r²SCAN predicts that PdAu2Zn6 in Immm has a Bader partial charge averaged over Pd sites of -0.62 e, a Bader partial charge averaged over Au sites of -0.83 e and a Bader partial charge averaged over Zn sites of 0.38 e. r²SCAN gives Ti8Zn in I4/mmm a first-neighbor distance r(Ti–Ti) of 2.86 Å and a Ti–Zn nearest-neighbor distance of 2.87 Å. r²SCAN+rVV10 shifted to the HSE06 gap gives K3Tb2DySe6 in C2/m a refractive index at 589 nm normal to the ab plane of 2.31, an index of refraction along a at a wavelength of 589 nm of 2.48 and a refractive index for 589 nm light polarised parallel to the b-axis of 2.48. r²SCAN+U predicts that RbCr2SnO8 in C2/m has a Vzz(Rb) of -5.17 ×10²¹ V/m², a Rb quadrupolar asymmetry parameter ηQ of 0.17, an unsigned quadrupole coupling constant (QCC) of Rb of 16.7 MHz, a highest nuclear quadrupole resonance frequency of rubidium of 8.39 MHz, a Vzz(Cr) of 4.77 ×10²¹ V/m² and a Cr quadrupolar asymmetry parameter ηQ of 0.37. r²SCAN predicts that SrNiPdGa2 in I-4m2 has a bulk modulus K of 68 GPa. r²SCAN+rVV10 gives Fr2Rb2CuO2 in C2/m an unscreened free-carrier plasma energy ħω_p of 1.49 eV, a smallest eigenvalue of the unscreened plasma frequency tensor of 0.26 eV, a position of the lowest plasmon resonance of 1.11 eV, an interband absorption onset energy of 2.94 eV, a photon-energy span of the clear window above the plasmon of 1.84 eV and a solar absorptivity of the opaque material of 81 %. r²SCAN predicts that Sc5Mg2Ni2Rh in P4/mbm has a cell volume per atom of 19 Å^3/atom. r²SCAN predicts that Hf6PdC4 in Cmcm has a DOS at the Fermi level (SOC included) of 0.27 per eV per atom. r²SCAN predicts that Ca6Ir2Au in Immm has a DOS at the Fermi level (SOC included) of 0.43 per eV per atom. r²SCAN predicts that the 151Eu Mössbauer resonance in Li3Eu2NbN4 in C2/c has a Eu isomer shift relative to EuF3 of -10.3 mm/s, a quadrupolar coupling constant at the Eu nucleus of 28.45 mm/s, a Vzz(Eu) of 22.6 ×10²¹ V/m² and a Eu quadrupolar asymmetry parameter ηQ of 0.53. r²SCAN gives YbYAgS3 in C2/m a number of electrons in occupied 3p states per S atom of 4.8 and a band center ε_3p − EF of occupied S states of -4.24 eV. r²SCAN gives NbVMn2 in Fm-3m a real permittivity ε′ at 633 nm of 6.1 and a dielectric loss factor ε″ at 633 nm wavelength of 21.